First-principles data

| Formula | Space group | Case | Theory | Result |
|---|---|---|---|---|
| monoclinic Na₄H₂O₂BrCl | No. 6 | ε_[010] = -2%, uniaxial | r²SCAN | lowest optical phonon at the zone centre (negative if imaginary) 66.04 cm⁻¹ |
| hexagonal HfNbCAl | No. 186 | - | r²SCAN | density of states within about 0.2 eV of the Fermi level 0.295 states/eV per atom |